DFT results

According to r2SCAN, N at the Σ3(112)[1-10] symmetric tilt GB in fcc Ir (at interstitial sites, 2.76 atoms nm⁻² of solute) (remark: the solute changed the boundary's structure) has a shortest N–Ir interatomic distance of 2.04 angstrom, a Bader charge q_B of the N impurity of -0.93 e and an expansion normal to the boundary relative to the clean boundary of 0.17 angstrom.